First-principles data

r2SCAN gives Ca interstitial at the interstitial-type Frank partial dislocation in cubic Si (Fd-3m) (Burgers vector 1/3⟨111⟩, line along ⟨110⟩, fault plane (111), core structure: 5/7 ring, with every atom fourfold, one defect per 15.4 Å of line) a nearest-neighbor distance of Ca at the dislocation core, charge state +2 of 2.86 Å, a Löwdin charge on Ca at the dislocation core in charge state +2 of 1.75 e, a lowest-energy site to core center distance (q = +2) of 2.5 Å and an excess Voronoi volume of its most stable site in the clean dislocation core, for charge state +2 of 3.8 %.